1. Ag6Br5Cl (P3m1): r2SCAN+rVV10 per-atom electron population of the occupied Ag(4d) states 9.9, occupied Ag 4d band centre relative to the VBM -2.50 eV, per-atom electron population of the occupied Br(4p) states 5.5, occupied Br 4p band centre relative to the VBM -2.49 eV, per-atom electron population of the occupied Cl(3p) states 5.6, occupied Cl 3p band centre relative to the VBM -2.97 eV